DFT results

Pt4NiCu5, (100) thin film, thickness t ≈ 13 Å (ordered-cell indices) by GGA-PBEsol → electronic density of states near the Fermi level (within about 0.2 eV) 0.875 states/eV per atom, spin polarization P close to the Fermi level -20.97 %, highest spin moment of any atom 0.653 Bohr magnetons
ordered PbS0.75Se0.25 (#11), (100) surface plane, slab thickness = 7.9 Å by DFT-LDA → EA 3.73 eV
ScAgZnAl (#216) by GGA-PBEsol → electronic density of states near the Fermi level (within about 0.4 eV) 0.316 states/eV per atom
Bi3AsSe3 (#11), (010) surface plane, slab thickness = 6.3 Å by HSE12s → EA 4.73 eV
SnZnSSe, ultrathin sheet by HISS (remark: doubtful) → EA 3.71 eV
barium metatantalate (#12) by SOGGA → computed max. energy gap near E_F 3.985 eV, computed energy of the lowest unoccupied state relative to the highest occupied state 3.985 eV [experiment: BaTa2O6 (orthorhombic): band gap = 4.1 eV]
MgAgSe2O6 (C2/m) by HSE → electronic density of states near the Fermi level (within about 0.4 eV) 0.173 states/eV per atom
In4Al3P5Sb2 (#8), As at the Sb position (next to 3 Al and 1 In), 1 out of 4 by evGW@r2SCAN → computed max. energy gap near E_F 1.201 eV, computed energy of the lowest unoccupied state relative to the highest occupied state 1.201 eV
TaRh (#123), (101) surface plane, slab thickness = 13.7 Å by r²SCAN → electronic density of states near the Fermi level (within about 0.2 eV) 0.635 states/eV per atom
YSiO (#166), neutral vacant Si site, 24-atom simulation cell, with respect to the elemental phases by MACE-MPA-0+D3(BJ) (machine-learned potential) → energy of formation 1.79 eV
ordered InTe0.5Se0.5 (#164), ultrathin sheet, 2-layer-thick film by TASK → average electron effective mass 0.20 m₀
Ru2B3 (P63/mmc) by r2SCAN+rVV10 → electronic density of states near the Fermi level (within about 0.4 eV) 0.192 states/eV per atom